First-principles data

Crystal; Case; Method; Remark; Result
amorphous InGaZnO4 (cooled at 270 K/ps); "Ga atom (with a share of the trapped electrons; neighbours O at 1.86, 1.86 and 1.88 Å; nearest metal Zn at 2.45 Å; 1.96 Å from the defect) at an O vacancy (charge 0; the missing O was bonded to 1 In, 1 Ga and 1 Zn; nearest metals Zn at 1.3 Å, Ga at 2.0 Å, In at 2.4 Å, Ga at 3.2 Å and Ga at 3.5 Å)"; r²SCAN; "such values missed their lab check; a learned potential made the glass; the sign means little, as η is near 1"; "quadrupole coupling C_Q of ⁷¹Ga 7.4 MHz; field-gradient asymmetry η 0.97"
amorphous In-Ga-Zn-O (In:Ga:Zn = 1:3:2); "Ga atom (bonded to 5 O; 3.64 Å from the defect) at an O vacancy holding two H (charge +2; as one H on metal and a hydroxyl; the missing O was bonded to 1 Ga and 3 Zn; nearest metals Ga at 1.7 Å, Zn at 2.1 Å, Zn at 2.2 Å, Zn at 2.7 Å and Ga at 3.0 Å)"; r²SCAN; "such values missed their lab check; a learned potential made the glass; includes a lasting rearrangement of the glass"; "quadrupole coupling C_Q of ⁷¹Ga 31.0 MHz; field-gradient asymmetry η 0.19"
amorphous In-Ga-Zn-O (In:Ga:Zn = 2:2:1); "Ga atom (bonded to 4 O; 3.46 Å from the defect) at interstitial H (charge +1; as a hydroxyl; nearest metals Zn at 2.4 Å, In at 2.4 Å, Zn at 2.6 Å, Ga at 2.7 Å and Zn at 2.9 Å)"; HSE06 on r2SCAN geometries; "such values missed their lab check; a learned potential made the glass"; quadrupole coupling C_Q of ⁷¹Ga 20.7 MHz
Ga2O3 with an amorphous structure; "Ga atom (bonded to 4 O; to 5 O without the defect; 2.12 Å from the defect) at an O vacancy (charge 0; the missing O was bonded to 3 Ga; nearest metals Ga at 1.4 Å, Ga at 1.6 Å, Ga at 2.1 Å, Ga at 3.0 Å and Ga at 3.4 Å)"; HSE06 on r2SCAN geometries; "such values missed their lab check; a learned potential made the glass"; quadrupole coupling C_Q of ⁷¹Ga 25.1 MHz
non-crystalline Ga-Zn oxide of metal composition Ga:Zn = 1:5; "Ga atom (bonded to 4 O; 3.99 Å from the defect) at an O vacancy holding two H (charge 0; as two H on metals; the missing O was bonded to 2 Ga and 1 Zn; nearest metals Ga at 1.7 Å, Zn at 1.9 Å, Ga at 2.9 Å, Zn at 3.4 Å and Zn at 3.6 Å)"; LAK on r2SCAN geometries; "such values missed their lab check; a learned potential made the glass; includes a lasting rearrangement of the glass"; quadrupole coupling C_Q of ⁷¹Ga 21.0 MHz
amorphous In-Ga-Zn oxide (In:Ga:Zn = 2:1:1); "Ga atom (bonded to 4 O; 3.80 Å from the defect) at interstitial H (charge +1; as a hydroxyl; nearest metals Ga at 2.5 Å, Zn at 2.6 Å, In at 2.7 Å, Zn at 2.8 Å and In at 3.0 Å)"; HSE06 on r2SCAN geometries; "such values missed their lab check; a learned potential made the glass; includes a lasting rearrangement of the glass"; quadrupole coupling C_Q of ⁷¹Ga 12.0 MHz
amorphous In-Ga-Zn-O (In:Ga:Zn = 1:2:1); "Ga atom (with a share of the trapped electrons; neighbours O at 1.88, 1.91, 1.98 and 2.15 Å; nearest metal In at 2.79 Å; 3.64 Å from the defect) at interstitial H (charge -1; as a hydroxyl; nearest metals Zn at 2.5 Å, Zn at 2.5 Å, Zn at 2.5 Å, Ga at 3.2 Å and Ga at 3.2 Å)"; HSE06 on r2SCAN geometries; "such values missed their lab check; a learned potential made the glass; metals trap two of the electrons, and in HSE06 such forms are almost never as stable as charge +1; includes a lasting rearrangement of the glass; the sign means little, as η is near 1"; "quadrupole coupling C_Q of ⁷¹Ga 10.4 MHz; field-gradient asymmetry η 0.95"
non-crystalline Ga-Zn oxide of metal composition Ga:Zn = 2:1; "Ga atom (bonded to 4 O; to 5 O without the defect; 1.90 Å from the defect) at an O vacancy (charge +2; the missing O was bonded to 1 Ga and 2 Zn; nearest metals Ga at 1.9 Å, Zn at 2.9 Å, Ga at 2.9 Å, Zn at 3.0 Å and Zn at 3.1 Å)"; HSE06 on r2SCAN geometries; "such values missed their lab check; a learned potential made the glass"; quadrupole coupling C_Q of ⁷¹Ga 41.3 MHz
amorphous In-Ga-Zn-O (In:Ga:Zn = 3:2:1); "Ga atom (bonded to 4 O; 2.84 Å from the defect) at an O vacancy (charge +2; the missing O was bonded to 2 In, 1 Ga and 1 Zn; nearest metals Zn at 2.5 Å, In at 2.8 Å, Ga at 2.8 Å, In at 3.3 Å and In at 3.5 Å)"; LAK on r2SCAN geometries; "such values missed their lab check; a learned potential made the glass; includes a lasting rearrangement of the glass; the sign means little, as η is near 1"; quadrupole coupling C_Q of ⁷¹Ga 33.2 MHz
non-crystalline In-Ga oxide of metal composition In:Ga = 1:1; "Ga atom (bonded to 6 O; 3.25 Å from the defect) at an O vacancy holding two H (charge 0; as two H on metals; the missing O was bonded to 1 In and 2 Ga; nearest metals Ga at 1.8 Å, In at 2.1 Å, Ga at 2.9 Å, Ga at 3.0 Å and Ga at 3.3 Å)"; LAK on r2SCAN geometries; "such values missed their lab check; a learned potential made the glass; includes a lasting rearrangement of the glass"; quadrupole coupling C_Q of ⁷¹Ga -12.2 MHz
amorphous In-Ga-Zn oxide (In:Ga:Zn = 4:2:3); "Ga atom (bonded to 4 O; 3.76 Å from the defect) at an O vacancy holding two H (charge 0; as two H on metals; the missing O was bonded to 2 In and 2 Ga; nearest metals Ga at 1.7 Å, Ga at 2.2 Å, In at 2.4 Å, In at 2.4 Å and Zn at 3.6 Å)"; r²SCAN; "such values missed their lab check; a learned potential made the glass"; "quadrupole coupling C_Q of ⁷¹Ga -6.2 MHz; field-gradient asymmetry η 0.24"
amorphous In-Ga-Zn oxide (In:Ga:Zn = 3:1:2); "Ga atom (bonded to 5 O; 3.80 Å from the defect) at an O vacancy (charge +2; the missing O was bonded to 1 In, 1 Ga and 2 Zn; nearest metals Zn at 2.6 Å, Zn at 2.9 Å, Ga at 3.1 Å, In at 3.1 Å and In at 3.4 Å)"; LAK on r2SCAN geometries; "such values missed their lab check; a learned potential made the glass; includes a lasting rearrangement of the glass; the sign means little, as η is near 1"; quadrupole coupling C_Q of ⁷¹Ga -9.6 MHz
amorphous Ga-Zn oxide (Ga:Zn = 5:1); "Ga atom (bonded to 5 O; 2.44 Å from the defect) at interstitial H (charge -1; as H on metal; nearest metals Ga at 1.6 Å, Ga at 2.4 Å, Ga at 2.9 Å, Ga at 3.0 Å and Zn at 3.1 Å)"; HSE06 on r2SCAN geometries; "such values missed their lab check; a learned potential made the glass; usually not the lowest form at this charge"; quadrupole coupling C_Q of ⁷¹Ga 18.6 MHz
amorphous Ga-Zn oxide (Ga:Zn = 1:1); Ga atom (bonded to 4 O at 1.79 to 1.89 Å), defect-free, quenched sample 1; r²SCAN; "such values missed their lab check; a learned potential made the glass; the sign means little, as η is near 1"; "quadrupole coupling C_Q of ⁷¹Ga -19.3 MHz; field-gradient asymmetry η 0.98"
amorphous In-Ga-Zn oxide (In:Ga:Zn = 1:1:2); "Ga atom (neighbours O at 1.89, 1.94, 1.94, 1.95 and 2.13 Å; nearest metal Zn at 2.80 Å; 1.7 Å from the defect) at an O vacancy (charge +2; the missing O was bonded to 2 Ga and 1 Zn; nearest metals Ga at 1.7 Å, Zn at 1.9 Å, Ga at 1.9 Å, Zn at 3.3 Å and In at 3.3 Å)"; r²SCAN; "such values missed their lab check; a learned potential made the glass; the structure isn't a minimum in HSE06; includes a lasting rearrangement of the glass"; "quadrupole coupling C_Q of ⁷¹Ga 24.8 MHz; field-gradient asymmetry η 0.37"
amorphous In-Ga oxide (In:Ga = 1:5); "Ga atom (bonded to 5 O; 3.87 Å from the defect) at interstitial H (charge -1; as H on metal; nearest metals Ga at 1.5 Å, Ga at 2.5 Å, In at 2.5 Å, Ga at 3.0 Å and Ga at 3.2 Å)"; HSE06 on r2SCAN geometries; "such values missed their lab check; a learned potential made the glass; usually not the lowest form at this charge; includes a lasting rearrangement of the glass"; quadrupole coupling C_Q of ⁷¹Ga -22.8 MHz